| formula | space group | system | experiment | method | remark | electron affinity [eV] |
|---|---|---|---|---|---|---|
| InTe | R3m | sheet, 3 layers | - | PBE+D3(BJ) | doubtful | 4.1 |
| ordered Mg₀.₂₅Zn₀.₇₅S₀.₅Se₀.₅ | P3m1 | (112̄0)-oriented surface, 3.9 Å film | - | HSE06@PBE | - | 3.0 |
| ordered GaP₀.₈As₀.₂ | R3m | (112̄0)-oriented surface, 3.9 Å film | - | DFT (r2SCAN) | - | 3.7 |
| AsGa₂N | P3m1 | (112̄0)-oriented surface, 5.4 Å film | - | DFT (PBEsol) | - | 4.5 |
| zinc-blende tin monocarbide | - | (110)-oriented surface, 5.4 Å film, hydrogen-capped | - | HSE06@PBE | - | 2.1 |
| Pb₃SeTe₂ | I4/mmm | (110)-oriented surface, 12.7 Å film | - | PBE0@PBE | - | 3.1 |
| perovskite cadmium metastannate | - | (001)-oriented surface, 11.1 Å film | - | LAK | - | 5.8 |
| rutile tin(IV) oxide | - | (100)-oriented surface, 7.2 Å film | SnO2 (P42/mnm): electron affinity 4.8 eV | DFT (PBE) | - | 6.4 |